DFT results

OH-covered m-HfO2(-111) (terminal hydroxyls: 2.3 nm⁻², bridging hydroxyls: 2.3 nm⁻²), tricarbonyl(trimethylenemethane)ruthenium adsorbed, cell footprint 1.31 nm² by transition-state theory on HSE06-D3(BJ)//r²SCAN+rVV10 (remark: not checked against measurements) -> Arrhenius activation energy of molecular desorption (250 °C) 0.82 eV, log10 of the rate constant of molecular desorption in s⁻¹ (150 °C) 8.0, log10 of the rate constant of molecular desorption in s⁻¹ (250 °C) 9.9, log10 of the rate constant of molecular desorption in s⁻¹ (350 °C) 11.2, log10 of the rate constant of molecular desorption in s⁻¹ (450 °C) 12.1
clean Mo(110) surface, dicarbonyl(methylcyclopentadienyl)(nitrosyl)molybdenum adsorbed on a full inhibitor layer of aniline (bound by aniline → C6H6N* + ½ H2; 2.6 per nm²), less one molecule per cell,, cell footprint 1.54 nm², gas pressure set to 10 Pa by transition-state theory on rev-vdW-DF2//r²SCAN+rVV10 (remark: not checked against measurements; the adsorbed molecule has taken so much charge that it has all but reacted; with estimated vibrations) -> log10 of the equilibrium fractional coverage by the intact molecule, ignoring reactions (250 °C) 0.0
a-Al2O3 (7.2 OH/nm²), reaction O-H* + Mo(NtBu)2(NMe2)2 → O-Mo(NtBu)2(NMe2)* + HNMe2 (Mo(NtBu)2(NMe2)2 = bis(tert-butylimido)bis(dimethylamido)molybdenum) at a full inhibitor layer of ethanol (bound by EtOH + OH* → C2H5O* + H2O; 5.4 per nm²), less one molecule per cell,, cell footprint 1.11 nm², gas pressure set to 10 Pa by transition-state theory on rev-vdW-DF2//r²SCAN+rVV10 (remark: not checked against measurements; crowded by its periodic images; from a constrained structure, not a true saddle; one patch of a glass that a learned potential made; the slab has a lower form; the top may be a constrained point on the way into the layer; with estimated vibrations) -> log10 of the rate constant of the reaction from the adsorbed state in s⁻¹ (250 °C) -11.8
bare TiN(100) surface, H2 adsorbed on a full inhibitor layer of 1,2,4-triazole (bound by triazole → C2H2N3* + ½ H2; 5.6 per nm²), cell footprint 1.78 nm² by r²SCAN+rVV10 (remark: this method missed its lab check on layers' densities and losses) -> molecular adsorption energy (negative if bound) -0.06 eV
amorphous SiO2 with 4.1 OH per nm², tris(methylcyclopentadienyl)yttrium adsorbed, 1.45 nm² cell, gas at 10 Pa by transition-state theory on r²SCAN+rVV10 (remark: not checked against measurements; one patch of a glass that a learned potential made; the slab has a lower form) -> log10 of the equilibrium fractional coverage by the intact molecule, ignoring reactions (250 °C) -3.0
clean W(110) surface, H2O adsorbed on a full inhibitor layer of ethanethiol (bound by EtSH → C2H5S* + ½ H2; 6.1 per nm²), cell footprint 1.48 nm² by optB88-vdW//r²SCAN+rVV10 (remark: r2SCAN+rVV10 missed its lab check on layers' densities and losses) -> molecular adsorption energy (negative if bound) -0.13 eV
clean Cu(111) surface, bis(ethylcyclopentadienyl)ruthenium adsorbed on a full inhibitor layer of 1,2-ethanedithiol (bound by ethanedithiol → C2H5S2* + ½ H2; 6.1 per nm²), cell footprint 1.48 nm², gas pressure set to 10 Pa by transition-state theory on rev-vdW-DF2//r²SCAN+rVV10 (remark: not checked against measurements; with estimated vibrations) -> log10 of the equilibrium fractional coverage by the intact molecule, ignoring reactions (250 °C) -9.0
amorphous MoO3 with 4.1 OH/nm² (model of the native oxide on Mo), reaction [C4H12NSi]* + Ru(tmm)(CO)3 → [C4H12NSi]Ru(tmm)(CO)2* + CO (Ru(tmm)(CO)3 = tricarbonyl(trimethylenemethane)ruthenium) at a full inhibitor layer of bis(dimethylamino)dimethylsilane (bound by SiMe2(NMe2)2 + H* → SiC4H12N* + C2H7N; 2.0 per nm²), cell footprint 1.46 nm², gas pressure set to 10 Pa by transition-state theory on r²SCAN+rVV10 (remark: not checked against measurements; an unconfirmed saddle; one patch of a glass that a learned potential made; with estimated vibrations) -> log10 of the net rate per site in s⁻¹, ignoring competing reactions (150 °C) -15.9, log10 of the net rate per site in s⁻¹, ignoring competing reactions (250 °C) -12.9, log10 of the net rate per site in s⁻¹, ignoring competing reactions (350 °C) -10.9
clean Ru(0001) surface, tricarbonyl(trimethylenemethane)ruthenium adsorbed on a full inhibitor layer of acetone (bound by acetone → C3H5O* + ½ H2; 4.4 per nm²), cell footprint 1.57 nm², gas pressure set to 10 Pa by transition-state theory on optB88-vdW//r²SCAN+rVV10 (remark: not checked against measurements; it binds more strongly between the inhibitors; rates may be too high at low temperature; with estimated vibrations) -> log10 of the equilibrium fractional coverage by the intact molecule, ignoring reactions (250 °C) -6.3
model ruthenium native oxide, disordered RuO2 on Ru(0001), OH density 3.8 per nm², reaction C6H6N* + H2O → aniline + OH* at a full inhibitor layer of aniline (bound by aniline + OH* → C6H6N* + H2O; 3.8 per nm²), cell footprint 1.57 nm², gas pressure set to 10 Pa by transition-state theory on r²SCAN+rVV10 (remark: this method missed its lab check on layers' densities and losses; a higher saddle may lie on the way; one patch of a glass that a learned potential made) -> log10 of the reaction probability per collision (250 °C) -5.7
bare (001) surface of tetragonal β-Mo2N-type W2N, bis(ethylcyclopentadienyl)ruthenium adsorbed, cell footprint 1.46 nm² by RPBE//r²SCAN+rVV10 (remark: not checked against measurements; crowded by its periodic images; its electronic state is in doubt; the adsorbed molecule has a nearly broken bond; the slab has a lower form) -> molecular adsorption energy (negative if bound) -0.31 eV
β-Si3N4(0001) with 6.0 OH and 6.0 NH per nm², carrying the product of O-H* + Ru(EtCp)(dmpd) → O-Ru(EtCp)* + Hdmpd, reaction Ru(EtCp)* + H2 → RuH* + EtCpH, cell footprint 1.50 nm² by ωB97M-V//r²SCAN+rVV10 (remark: not checked against measurements; a lower path may exist; includes a rearrangement of the surface; the reference surface relaxed to a lower form; the slab has a lower form) -> activation barrier (from the adsorbed state) 1.54 eV